With vdW-DF2, we obtain for magnesium boronitride (P6$_3$/m) (at a pressure of 12 GPa) a calculated band gap of 2.73 eV. With PET-OMat-S (machine-learned potential), we obtain for Ta2FeCoNi4 (Cmmm) a formation enthalpy of -0.25 eV/atom. Calculations on BLiS$_4$Si (I-4) with r²SCAN yield an average κ$_L$ at 300 K of 11.68 W m-1 K-1, a lattice thermal conductivity κ$_⊥$ (normal to c) at 300 K of 10.78 W m-1 K-1, a κ$_{ph}$ ∥ c at 300 K of 13.46 W m-1 K-1 and a directionally averaged lattice thermal conductivity at 300 K without isotope scattering of 11.82 W m-1 K-1. With r²SCAN, we obtain for AlCGaNY$_6$ (F-43m) an electronic DOS in a window of about ±0.4 eV centered on the Fermi energy of 0.286 states/eV per atom, a highest Γ-point phonon frequency of the simulation cell of 491.7 cm^-1 and a mixing enthalpy with respect to Fm-3m Y$_6$AlGaN$_2$ and Fm-3m Y$_6$AlGaC$_2$ of -12.07 meV/atom.